crystal	space group	theory	mean Bader effective charge QB of Fe [e]	mean Bader effective charge QB of Rh [e]	mean Bader effective charge QB of In [e]
Fe4Rh5In	P4/mmm, No. 123	r²SCAN	0.69	-0.67	0.56